- ordered PtSe1.75Te0.25 (space group P3m1), arsenic atom occupying a selenium lattice site (site 1 of 7), on 1 of 21 sublattice sites: PET-OMat-S (machine-learned potential) (remark: doubtful: it includes the strain energy of another functional's geometry) substitution energy E_sub 0.3 eV
- Hf5Te4 (space group I4/m), tin atom occupying a hafnium lattice site (13-fold site), on 1 of 15 sublattice sites: HSE06 substitution energy E_sub 2.0 eV
- Te (space group P3121), Cu substituting for Te, 1 in 27: r²SCAN substitution energy E_sub 1.0 eV
- Si6C (space group R3m), aluminum atom occupying a carbon lattice site (site 1 of 2), on 1 of 8 sublattice sites: r²SCAN substitution energy E_sub -0.8 eV
- NiAgCu2Al6 (space group P3m1), gold atom occupying a nickel lattice site, on 1 of 4 sublattice sites: HSE06 substitution energy E_sub 1.2 eV
- HfNbCoSi2 (space group C2/m), germanium atom occupying a silicon lattice site (next to 3 Co, 4 Hf, 1 Nb and 1 Si), on 1 of 12 sublattice sites: PET-MAD-S 1.6 (machine-learned potential) substitution energy E_sub 0.7 eV
- Ca3CoIn3Sn2 (space group P-62m), Cd substituting for Sn, 1 in 6: SCAN+rVV10 (remark: doubtful: it includes the strain energy of another functional's geometry) substitution energy E_sub 0.4 eV
- Zr5Ru6Al (space group C2/m), tantalum atom occupying a zirconium lattice site (site 3 of 3), on 1 of 10 sublattice sites: r²SCAN substitution energy E_sub 0.3 eV
- Ca2IrNiO6 (space group C2/m), Ru substituting for Ir, 1 in 4: r²SCAN substitution energy E_sub -0.8 eV
- In7N3P3As (space group Cm), silicon atom occupying a phosphorus lattice site (site 1 of 3), on 1 of 6 sublattice sites: PET-OMAD-S (machine-learned potential) substitution energy E_sub 1.6 eV
- ordered Mg0.5Hg0.5S (space group I-42d), arsenic atom occupying a sulfur lattice site, on 1 of 16 sublattice sites: GGA-PBEsol substitution energy E_sub 2.3 eV
- In5AlP5Sb (space group P3m1), silicon atom occupying a phosphorus lattice site (site 2 of 5), on 1 of 15 sublattice sites: LDA (remark: doubtful: it includes the strain energy of another functional's geometry) substitution energy E_sub 1.5 eV
- Ru9Zn7Sb8 (space group Fm-3m), magnesium atom occupying a zinc lattice site (8-fold site), on 1 of 7 sublattice sites: OFR2 (remark: doubtful: it includes the strain energy of another functional's geometry) substitution energy E_sub 0.6 eV
- Sr2HfAlO6 (space group Fm-3m), zirconium atom occupying a strontium lattice site, on 1 of 8 sublattice sites: r²SCAN substitution energy E_sub -3.8 eV
- In2Ga3Al3Sb8 (space group P1), arsenic atom occupying an antimony lattice site (site 6 of 8), on 1 of 16 sublattice sites: r²SCAN substitution energy E_sub -0.2 eV
- TiCuAl5 (space group R3m), zirconium atom occupying a titanium lattice site, on 1 of 4 sublattice sites: optB88-vdW (remark: doubtful: it includes the strain energy of another functional's geometry) substitution energy E_sub 0.1 eV
- Sn6GeSi5 (space group Pm), aluminum atom occupying a silicon lattice site (site 3 of 5), on 1 of 10 sublattice sites: r²SCAN substitution energy E_sub -0.1 eV
- Rb2LaOsO6 (space group Fm-3m), scandium atom occupying a lanthanum lattice site, on 1 of 4 sublattice sites: BEEF-vdW substitution energy E_sub 1.1 eV
- FeZrBr6 (space group C2/m), Cr substituting for Fe, 1 in 4: rVV10 substitution energy E_sub -0.6 eV
- Sn2Si6C7Ge (space group Cm), boron atom occupying a carbon lattice site (site 2 of 7), on 1 of 14 sublattice sites: HSE06 (remark: doubtful: the cell isn't fully relaxed) substitution energy E_sub 0.0 eV
- Y3Sc2InN6 (space group C2), strontium atom occupying an yttrium lattice site (site 1 of 3), on 1 of 9 sublattice sites: optB88-vdW (remark: doubtful: it includes the strain energy of another functional's geometry) substitution energy E_sub 3.7 eV
- Cu3Sn (space group P6_3/mmc), hafnium atom occupying a copper lattice site, on 1 of 18 sublattice sites: optB88-vdW (remark: doubtful: it includes the strain energy of another functional's geometry) substitution energy E_sub 0.1 eV
- Sc8C3Se3O (space group R-3m), boron atom occupying a carbon lattice site, on 1 of 6 sublattice sites: r²SCAN substitution energy E_sub 1.2 eV
- Chevrel-phase Mo3Te4, gold atom occupying a molybdenum lattice site, on 1 of 12 sublattice sites: GGA-PBEsol substitution energy E_sub 1.1 eV